Calculated properties

| Compound | Space group | Case | Method | Remark | Result |
|---|---|---|---|---|---|
| alpha-Al2O3 | R-3c | Ge on Al's site next to a vacancy of Al, in its lowest form at each charge | DD-r²SCAN | the supercell may bias an open shell's anisotropy; not checked against measurements | lowest principal elastic dipole moment at charge -1 and E<sub>F</sub> = E<sub>v</sub> (positive sign: defect expands the lattice) 3.8 eV; intermediate principal value of the elastic dipole tensor (positive = expansive) for charge state -1, Fermi level at the VBM 7.3 eV; maximum eigenvalue of the elastic dipole tensor P<sub>ij</sub> for q = -1 and E<sub>F</sub> = E<sub>VBM</sub> (positive = expansive) 9.6 eV |
| Sr5Hf4O13 | Cmc21 | - | HSE06 on r²SCAN+rVV10 geometries | - | computed electronic band gap 5.85 eV |
| magnesium monoxide | - | Mg vacancy, net spin 1 μB at charge -1 and 0 μB at charge -2 | HSE06 hybrid DFT | such values missed their lab check | effective harmonic phonon energy of the q = -1 potential energy curve in the -1/-2 configuration coordinate diagram 50 meV; E<sub>rel</sub> (q = -2, from the q = -1 geometry) 1.37 eV; Huang–Rhys factor S for relaxation in charge state -2 from the geometry of charge state -1 20; effective harmonic phonon energy of the q = -2 potential energy curve in the -1/-2 configuration coordinate diagram 64 meV; PL FWHM (0 K, electron capture, initial charge -1) 0.75 eV |
| a-InGaZnO (In:Ga:Zn = 10:1:1) | - | O atom (bonded to 2 In, 1 Ga and 1 Zn; 2.52 Å from the defect) at interstitial H (charge -1; as H on metal; nearest metals In at 1.9 Å, In at 2.2 Å, Ga at 2.9 Å, Zn at 2.9 Å and In at 3.1 Å) | r2SCAN meta-GGA | not checked against measurements; a learned potential made the glass; usually not the lowest form at this charge; without the cell's charged background, about 0.2 eV higher per unit of positive charge; with the core hole its sign may differ | initial-state O 1s core-level binding energy shift relative to the O average in the defect-free film 0.38 eV; initial-state O 1s core-level binding energy shift relative to the same atom in the defect-free structure -0.17 eV |